DFT results

Compound  Symmetry  System  Theory  Remark  Result  experiment
YZrAs(100) surface  I4/mmm  8.1-Å-thick slab  r2SCAN+D3(BJ)  -  specific surface energy 1.71 J/m^2  -
CaAg₅In  I4̄m2  neutral missing In atom, 28-atom cell, μi = μi(pure element)  r2SCAN meta-GGA  -  E_f 1.48 eV  -
Pt3Ag2  I4/mmm  (001) surface, 10.1 Å film  optB88-vdW  -  calculated band gap 0.00 eV  -
ordered AlP₀.₆As₀.₄(010) surface  Cm  7.8-Å-thick slab  r2SCAN+D3(BJ)  -  E_vac − E_VBM 5.86 eV  -
BaBePH(112̄0) surface  P3m1  9.9-Å-thick slab  HSE06 hybrid DFT  -  film thickness t from the outermost nuclear positions 9.925 Å; separation of the closest pair of atoms 1.435 Å  -
Y₈Co₃CuS₄  Cm  -  MACE-MPA-0 (machine-learned potential)  -  cell volume per atom 21.2 Å³/atom  -
UPtIn  P-62m  -  GGA-PBEsol  -  unit-cell parameter a 7.259 Å; lattice constant c 4.128 Å; ρ_calc 14.49 g/cc; nearest-neighbor distance averaged over all atoms 2.836 Å; separation of the closest pair of atoms 2.743 Å  a = 7.405 Å (Fe2P type)
Pt₂B  Fddd  neutral missing Pt atom, simulation box of 24 atoms  LAK  -  density of states N(E) averaged over approximately EF ± 0.4 eV 0.265 states/eV per atom  -
Ca₄Pt₂Pd  R3̄m  -  HSE06 hybrid DFT  -  density of states N(E) averaged over approximately EF ± 0.4 eV 0.276 states/eV per atom; polycrystalline shear modulus in the Voigt-Reuss-Hill approximation 24.44 GPa; E_VRH 63.39 GPa; C11 82.52 GPa; C12 36.85 GPa; C13 37.80 GPa  -
TiTaCN(112̄0) surface  R3m  6.1-Å-thick slab  BEEF-vdW  -  density of states N(E) averaged over approximately EF ± 0.2 eV 0.465 states/eV per atom  -
CrAl  Imma  neutral Al-on-Cr antisite, 36-atom cell, Al-rich  DFT-LDA  doubtful: it includes the strain energy of another functional's geometry  E_f 0.59 eV  -
La₂RhNiB₂N₂  P4̄m2  Al dopant on a B site, 12.5% Al-doped  HISS  -  density of states N(E) averaged over approximately EF ± 0.4 eV 0.224 states/eV per atom  -
PbMnBr₄  P2/m  -  rVV10  -  heat of formation -1.07 eV per atom  -
GdSI  Pmmn  -  rVV10  -  heat of formation -2.06 eV per atom  -
Mg₃Au  P6₃cm  -  HSE06 hybrid DFT  -  heat of formation -0.42 eV per atom  -
BaLaTi₂O₅  P4/mmm  neutral Ti-on-La antisite, 36-atom cell, μi = μi(pure element)  r2SCAN-L  doubtful: it includes the strain energy of another functional's geometry  E_f 3.40 eV  -
Mg2SeIBr  C2/m  -  r2SCAN+D3(BJ)  -  ρ_calc 4.237 g/cc; nearest-neighbor distance averaged over all atoms 2.722 Å; unit-cell parameter a 20.52 Å; b 3.932 Å; lattice constant c 6.764 Å; angle between the a and c axes of the conventional cell 106.2 deg  -
ScHfAu₄(010) surface  C2/m  3.5-Å-thick slab  r2SCAN+SOC  -  work function φ 4.30 eV  -
ordered GaSe₀.₅S₀.₅  Pmn2₁  2D sheet, 1 ML  PET-OMat-S+D3(BJ) (machine-learned potential)  -  cleaving energy 0.28 J/m^2  -
Mg₂Ag₂In(100) surface  P4/mbm  7.5-Å-thick slab  HISS  -  work function φ 3.82 eV  -
CaY₃In₈  R3m  -  mBEEF  doubtful: it includes the strain energy of another functional's geometry  heat of formation -0.49 eV per atom  -
Pb₆S₄SeTe  Cm  neutral missing Pb atom (next to 5 S), 36-atom cell, μi = μi(pure element)  DFT-LDA  doubtful: it includes the strain energy of another functional's geometry  E_f 2.68 eV  -
Al₆SbPAs₄  Cm  -  GFN1-xTB (tight binding)  -  polycrystalline shear modulus in the Voigt-Reuss-Hill approximation 28.15 GPa; E_VRH 74.28 GPa; ω_max(Γ) of the simulation cell 408.1 cm^-1; ν_VRH 0.320; Vickers hardness HV from an empirical formula 4.250 GPa; polycrystalline longitudinal sound velocity 5.254 km/s  -
kesterite Cu₂ZnGeTe₄  -  -  HSE12s  -  calculated energy gap between occupied and unoccupied states 0.598 eV  -